| Compound | Space group | System | Theory | Remark | Result |
|---|---|---|---|---|---|
| HfN | - | thin (11$\bar{2}$0)-oriented layer, about 8 Å thick, with molybdenum in place of the outermost hafnium | BEEF-vdW | - | D(E) averaged from about 0.2 eV below to about 0.2 eV above E$_{F}$ 0.498 states/eV per atom |
| LaPd2Sn2 | C2/m | (100) surface, 8.4 Å film | DFT (PBEsol) | - | D(E) averaged from about 0.2 eV below to about 0.2 eV above E$_{F}$ 0.819 states/eV per atom |
| orthorhombic CeGaO3 | Pnma, no. 62 | (001)-oriented surface, 8.1 Å thin film | PBEsol+SOC | - | D(E) averaged from about 0.2 eV below to about 0.2 eV above E$_{F}$ 1.496 states/eV per atom; largest on-site spin moment 0.496 μ_B; highest atom-resolved orbital moment m$_{L}$ in absolute value 0.861 μ_B |
| W2Ga2Al7 | - | (010) film, about 12 Å thick (on the ordered crystal's own axes), with In for the outermost Ga | DFT (r2SCAN) | - | D(E) averaged from about 0.2 eV below to about 0.2 eV above E$_{F}$ 0.425 states/eV per atom |
| Ag$_{3}$Cu$_{2}$Al$_{3}$ | R3m | (11$\bar{2}$0) face, slab thickness = 4.2 Å | DFT (PBEsol) | doubtful | D(E) averaged from about 0.2 eV below to about 0.2 eV above E$_{F}$ 0.404 states/eV per atom |
| Sc$_{6}$RuGa$_{2}$ | P$\bar{6}$2m | (10$\bar{1}$0) face, slab thickness = 13.2 Å | DFT (PBEsol) | - | D(E) averaged from about 0.2 eV below to about 0.2 eV above E$_{F}$ 1.371 states/eV per atom |
| IrRh$_{2}$Zn | I$\bar{4}$m2 | (100) face, slab thickness = 3.8 Å | r2SCAN+SOC | - | D(E) averaged from about 0.2 eV below to about 0.2 eV above E$_{F}$ 1.078 states/eV per atom |
| Nb$_{4}$Mo | I4/m | (101) face, slab thickness = 8.8 Å | DFT (PBEsol) | - | D(E) averaged from about 0.2 eV below to about 0.2 eV above E$_{F}$ 1.137 states/eV per atom |
| TiMnS4 | P2/m | - | BEEF-vdW | - | D(E) averaged from about 0.2 eV below to about 0.2 eV above E$_{F}$ 0.168 states/eV per atom; near-E$_{F}$ spin polarization -33.62 %; largest on-site spin moment 2.863 μ_B |
| MgCrO$_{3}$ | R$\bar{3}$ | - | DFT (LDA) | - | D(E) averaged from about 0.2 eV below to about 0.2 eV above E$_{F}$ 0.643 states/eV per atom; near-E$_{F}$ spin polarization 100 %; largest on-site spin moment 1.872 μ_B |
| FeCoNi$_{3}$ | Cmcm | (001) face, slab thickness = 3.5 Å | HISS | doubtful: the cells may be in different spin or electronic states, so their differences needn't come from the stated change | D(E) averaged from about 0.2 eV below to about 0.2 eV above E$_{F}$ 0.132 states/eV per atom; near-E$_{F}$ spin polarization 57.22 %; largest on-site spin moment 3.392 μ_B |
| MgScAu$_{2}$ | P6$_{3}$/mmc | - | optPBE-vdW | - | D(E) averaged from about 0.2 eV below to about 0.2 eV above E$_{F}$ 0.667 states/eV per atom |
| CoNi3Al3 | Imm2 | (100) surface, 6.6 Å film | DFT (PBEsol) | doubtful | D(E) averaged from about 0.2 eV below to about 0.2 eV above E$_{F}$ 1.000 states/eV per atom |
| AgCuNiSn | Ama2 | - | DFT (PBEsol) | - | D(E) averaged from about 0.2 eV below to about 0.2 eV above E$_{F}$ 0.399 states/eV per atom |
| VPt | P4/mmm | (110) surface, 5.7 Å film | r2SCAN+SOC | - | D(E) averaged from about 0.2 eV below to about 0.2 eV above E$_{F}$ 1.022 states/eV per atom |
| Sc$_{2}$ZrAl$_{6}$ | P6/mmm | - | hybrid DFT (HSE06) | - | D(E) averaged from about 0.2 eV below to about 0.2 eV above E$_{F}$ 0.270 states/eV per atom |
| W$_{8}$Cr | I4/mmm | (110) face, slab thickness = 13.2 Å | HISS | - | D(E) averaged from about 0.2 eV below to about 0.2 eV above E$_{F}$ 0.451 states/eV per atom |
| Sc$_{2}$HfPd$_{3}$Ge$_{3}$ | Amm2 | (010) face, slab thickness = 11.6 Å | DFT (r2SCAN) | - | D(E) averaged from about 0.2 eV below to about 0.2 eV above E$_{F}$ 0.444 states/eV per atom |
| Zr3PtNi2Zn3 | P-62m | (10-10) surface, 6.0 Å film | r2SCAN+rVV10 | - | D(E) averaged from about 0.2 eV below to about 0.2 eV above E$_{F}$ 0.946 states/eV per atom |
| LaScPt$_{2}$Zn | I$\bar{4}$m2 | - | HSEsol | - | D(E) averaged from about 0.2 eV below to about 0.2 eV above E$_{F}$ 0.551 states/eV per atom |
| SrMgZn | - | thin (001)-oriented layer, around 8 Å in thickness, indices relative to the ordered structure's axes | optPBE-vdW | - | D(E) averaged from about 0.2 eV below to about 0.2 eV above E$_{F}$ 0.799 states/eV per atom |
| SrMgAu | Pnma | (001) surface, 13.4 Å film | DFT (PBEsol) | doubtful | D(E) averaged from about 0.2 eV below to about 0.2 eV above E$_{F}$ 0.635 states/eV per atom |
| TiNiSi-type MnNiGe | - | (010) face, slab thickness = 7.3 Å | DFT (LDA) | doubtful | D(E) averaged from about 0.2 eV below to about 0.2 eV above E$_{F}$ 0.722 states/eV per atom |
| Sc2RhGa3 | P63/mmc | (10-10) surface, 9.1 Å film | r2SCAN+rVV10 | - | D(E) averaged from about 0.2 eV below to about 0.2 eV above E$_{F}$ 0.511 states/eV per atom |